{"formula": "Hg2AuAgS2", "sg": "P-1", "xc": "LDA", "remark": "doubtful: it relaxed to a cell whose proportions differ from the given one's by over 8%", "B_0 [GPa]": 47}
{"formula": "Ga5AlCu2La2", "sg": "Amm2", "xc": "PBEsol", "B_0 [GPa]": 88}
{"formula": "AlCu4WTi2", "sg": "P2_1/m", "xc": "PBEsol", "B_0 [GPa]": 158}
{"formula": "NiPtFe2", "sg": "I4/mmm", "xc": "PET-OMat-S (machine-learned potential)", "B_0 [GPa]": 176}
{"formula": "Co5MoTi6", "sg": "Cmmm", "xc": "EAM (force field)", "B_0 [GPa]": 128}
{"formula": "Ga2IrSc", "sg": "Cmcm", "xc": "PET-MAD-S 1.6 (machine-learned potential)", "B_0 [GPa]": 120}
{"formula": "Sc6Te4S", "sg": "C2/m", "xc": "PET-OMat-S (machine-learned potential)", "B_0 [GPa]": 52}
{"formula": "Zn2AuMg", "sg": "I-4m2", "xc": "PET-MAD-S 1.6 (machine-learned potential)", "B_0 [GPa]": 84}
{"formula": "Al3PtCa2", "sg": "R-3m", "xc": "HSE12s", "B_0 [GPa]": 79}
{"formula": "Au2Zr5HfN2", "sg": "I4/mmm", "xc": "HSE06", "B_0 [GPa]": 175}
{"formula": "HfTa4C5", "sg": "I4/mmm", "xc": "PBEsol", "B_0 [GPa]": 327}
{"formula": "GaAlAg2SSe3", "sg": "P1", "xc": "PBEsol", "B_0 [GPa]": 50}
{"formula": "SrRh2Ga2", "sg": "I4/mmm", "xc": "PET-OMat-S (machine-learned potential)", "B_0 [GPa]": 68}
{"formula": "BaMnAlIn2", "sg": "P4/mmm", "xc": "PBEsol", "B_0 [GPa]": 66}
{"formula": "ZnAg4Ca5", "sg": "P4/mmm", "xc": "PBEsol", "B_0 [GPa]": 41}
{"formula": "NbMg4CaO6", "sg": "C2/m", "xc": "SevenNet-0 (machine-learned potential)", "B_0 [GPa]": 147}
{"formula": "Ga4B2N4AsP", "sg": "Cm", "xc": "SevenNet-0 (machine-learned potential)", "B_0 [GPa]": 105}
{"formula": "Al3GaLa", "sg": "I4mm", "xc": "PBEsol", "B_0 [GPa]": 77}
{"formula": "Ag4Zr", "sg": "C2/m", "xc": "EAM (force field)", "B_0 [GPa]": 95}
{"formula": "Au5Y", "sg": "F-43m", "xc": "PBEsol", "B_0 [GPa]": 145}
{"formula": "Zn4CuAu2", "sg": "R-3m", "xc": "PBEsol", "B_0 [GPa]": 118}
{"formula": "ScY4SiTe5", "sg": "C2/m", "xc": "MACE-MPA-0 (machine-learned potential)", "B_0 [GPa]": 47}
{"formula": "Ru3VTe6", "sg": "R-3", "xc": "PET-OMat-S (machine-learned potential)", "B_0 [GPa]": 78}
{"formula": "ZnSr2Ge2OS6", "sg": "P-42_1m", "xc": "SevenNet-0 (machine-learned potential)", "B_0 [GPa]": 41}
{"formula": "Ni5Pd2Co7", "sg": "P3m1", "xc": "PET-OMat-S (machine-learned potential)", "B_0 [GPa]": 184}
{"formula": "PdW4Ta5", "sg": "P4/mmm", "xc": "EAM (force field)", "B_0 [GPa]": 225}
{"formula": "RhMnHf2", "sg": "P4/mmm", "xc": "r2SCAN", "B_0 [GPa]": 189}
{"formula": "magnesium orthosilicate", "sg": "P-3m1", "xc": "HSE06", "B_0 [GPa]": 123, "measured": "Mg2SiO4 (olivine): bulk modulus = 128 GPa (isothermal)"}
{"formula": "GaY6Te5", "sg": "C2/m", "xc": "PET-OMat-S (machine-learned potential)", "B_0 [GPa]": 54}
{"formula": "Au3Ba6SbAs2", "sg": "Immm", "xc": "r2SCAN", "B_0 [GPa]": 37}
{"formula": "AuLaAsH", "sg": "P3m1", "xc": "PET-OMat-S (machine-learned potential)", "B_0 [GPa]": 76}
{"formula": "AlB6N4P3", "sg": "R3m", "xc": "PET-OMat-S (machine-learned potential)", "B_0 [GPa]": 203}